compound & case & theory & result \\
\hline
Ru(acac)3 adsorbed on Ru(0001) precovered with 1.3 acac per nm² & 1.59 nm² cell, acac: acetylacetonate & rev-vdW-DF2 & maximum C-O bond length within the adsorbate 1.43 Å \\
Ti(CH3CH(CH3)OH)(CH3CH(CH3)O)(NH2) adsorbed on N/Ti-terminated TiN(100) & - & rev-vdW-DF2 & maximum C-O bond length within the adsorbate 1.47 Å; intramolecular Ti–N bond length of the adsorbed species 2.07 Å \\